1. Tl4C2SeS5 (C2, No. 5): revPBE0 (remark: doubtful: it includes the strain energy of another functional's geometry) mixing energy relative to Tl2CS3 and Tl2CSe3 in the C2/c structure -3.020 meV atom⁻¹
2. CoIrRu2 (P-6m2, No. 187), platinum at the cobalt position, dopant: Pt, 25%: DFT (PBEsol) average DOS within approximately ±0.4 eV of the Fermi level 1.082 states/eV per atom, spin polarization around the Fermi energy 1.02 %, largest atomic spin magnetic moment 0.945 μ_B
3. ZrTiZnGa (I-4m2), (100) surface, 4.1 Å film: vdW-DF2 (remark: doubtful: it includes the strain energy of another functional's geometry) surface energy γ 1.22 J/m^2
4. Na5H4F (R-3m), neutral H vacancy (site 2 of 2), 40-atom cell, from the pure elements: DFT (PBEsol) E_f 1.17 eV